Cs-Au compound Cs5Au2 (C2/c) by r2SCAN meta-GGA -> net magnetic moment 0.07 μB per atom